Calculated properties

When AgNi3N (Pm-3m, cubic) (-1.5% biaxial strain in the (001) plane) is calculated with r2SCAN+rVV10, the net spin moment is 0.23 μB/atom.
When Al3Cu4Mo (P4/mmm, tetragonal) (on the lattice of MoRu4Al3) is calculated with LDA, the net spin moment is 0.03 μB/atom.
When Pt2Ir3Gd (P6/mmm, hexagonal) is calculated with PBEsol+SOC, the net spin moment is 1.14 μB/atom.
We ran PBEsol+SOC on tetragonal Fe2B (I4/mcm) and found that its net spin moment is 1.22 μB/atom. Experiment gives it a saturation moment per atom of 1.27 μB (extrapolated to 0 K).
We ran r²SCAN on Ni2ZrSc (Fm-3m, cubic) (on the lattice of ScZrRu2) and found that its net spin moment is 0.00 μB/atom.
We ran mBJ on InMn2AgTe4 (I-42m, tetragonal) (+1.5% biaxial strain in the (001) plane) and found that its net spin moment is 0.00 μB/atom.
When Cr3Rb3Se2S4 (P1, triclinic) is calculated with r²SCAN, the net spin moment is 0.75 μB/atom.
When Pt2CoCr (P4/mmm, tetragonal) is calculated with MS-PBEl, the net spin moment is 1.15 μB/atom.
We ran r²SCAN on ordered EuSe0.25Te0.75 (R-3m, rhombohedral) and found that its net spin moment is 3.50 μB/atom.
When AuMn2Ge (P4/mmm, tetragonal) is calculated with PBEsol, the net spin moment is 1.32 μB/atom.
When hcp Co (P63/mmc) is calculated with PBEsol, the net spin moment is 1.58 μB/atom. When Co (P63/mmc) is measured, the saturation moment per atom is 1.716 μB (saturation value at 0 K).
We ran HISS on Mo2V2SSe7 (P3m1, trigonal) and found that its net spin moment is 0.17 μB/atom.
When Co2NiPt2Cu (I4/mmm) is calculated with r²SCAN, the net spin moment is 0.90 μB/atom.
When SnNiF6 (R-3, rhombohedral) is calculated with LDA+U, the net spin moment is 0.25 μB/atom.
When Fe6SiGe2 (P-62m, hexagonal) is calculated with HSE06, the net spin moment is 1.84 μB/atom.
We ran HSE06 on InCu2Eu2 (Immm, orthorhombic) and found that its net spin moment is 2.89 μB/atom.